First-principles data

2H-MoTe2:Hf (P63/mmc, [Hf] = 5.4×10²⁰ cm⁻³, 4.17% of Mo sites), bulk, neutral dopants in a periodic supercell, pristine r2SCAN+rVV10 lattice constants, C2v site symmetry, SOC neglected; r2SCAN on r2SCAN+rVV10 geometries (remark: not checked against measurements; another form is close in energy, and other methods may prefer it; its carriers are neither clearly free nor bound); Ec(K) − E_CBM in the undoped host 0.139 eV; Δ(E_K − E_CBM) of the conduction valley at K on doping 0.017 eV; valence-band maximum minus the K valence-valley energy, undoped host 0.071 eV